Simulation summary

formula, symmetry, system, functional, remark, result
Sr4Si3GeF4, Pm, -, LDA, doubtful: it includes the strain energy of another functional's geometry, E_form -2.40 eV/atom
MoPt2-type WPt₂, -, "point defect Ca_Pt, Ca doping level: 10%", HSE06, -, N(E) within ~0.4 eV of EF 0.468 states/eV per atom
orthorhombic IrNi₅(010) surface, Amm2, 6.4 Å thin film, HSE06, -, magnetic moment 0.95 Bohr magnetons per atom
TaNbPd, P4/nmm, "(100) surface, 8.2 Å film", MACE-MPA-0 (machine-learned potential), -, γ_surf 2.41 J/m2
monoclinic CdHgSe₂(010) surface, Cm, 4.3 Å thin film, HSE06, -, γ_surf 0.18 J/m2
monoclinic Zr₂TaNb₂Fe, C2/m, -, WC, -, N(E) within ~0.4 eV of EF 0.917 states/eV per atom
monoclinic Zn₂Sn₂AsSb₃, C2, "point defect In_Sn, 1 out of 8", HSE06, -, calculated maximum gap around the Fermi energy 0.347 eV; calculated energy of the lowest unoccupied state relative to the highest occupied state 0.000 eV
Al6As5Sb, P-4m2, "Sn substituting for Al (site 3 of 3), 1 in 12", HSE06, -, substitution energy E_sub 1.83 eV